DFT results

AuScTe2 in P-421m by r2SCAN+rVV10 and r2SCAN => largest thickness-shear coupling k² 6.8 %, maximum effective transverse piezoelectric stress constant of a clamped thin film 0.84 C/m2, highest piezoelectric harvester figure of merit 4.1 GPa
Ta2Ir2GaSb in I-42d by DFT-r2SCAN => largest thickness-shear coupling k² 0.7 %, maximum effective transverse piezoelectric stress constant of a clamped thin film 0.44 C/m2, highest piezoelectric harvester figure of merit 0.86 GPa
BiScCr2O6 in R3 by r2SCAN+U and HSE06 => largest thickness-shear coupling k² 3.8 %, maximum effective transverse piezoelectric stress constant of a clamped thin film 0.95 C/m2, highest piezoelectric harvester figure of merit 4.3 GPa
ordered GaAs0.75P0.25 in P-43m by DFT-r2SCAN => largest thickness-shear coupling k² 0.7 %, maximum effective transverse piezoelectric stress constant of a clamped thin film 0.22 C/m2, highest piezoelectric harvester figure of merit 0.4 GPa
verneite (Na2Ca3Al2F14) by DFT-r2SCAN => largest thickness-shear coupling k² 1.0 %, maximum effective transverse piezoelectric stress constant of a clamped thin film 0.15 C/m2, highest piezoelectric harvester figure of merit 0.38 GPa
BaZnB2O5 in C2 by DFT-r2SCAN => largest thickness-shear coupling k² 3.3 %, maximum effective transverse piezoelectric stress constant of a clamped thin film 0.39 C/m2, highest piezoelectric harvester figure of merit 2.3 GPa
LiInRh4O8 in F-43m by DFT-r2SCAN => largest thickness-shear coupling k² 1.1 %, maximum effective transverse piezoelectric stress constant of a clamped thin film 0.29 C/m2, highest piezoelectric harvester figure of merit 0.89 GPa
epsilon-zinc hydroxide by DFT-r2SCAN => largest thickness-shear coupling k² 6.3 %, maximum effective transverse piezoelectric stress constant of a clamped thin film 0.32 C/m2, highest piezoelectric harvester figure of merit 2.2 GPa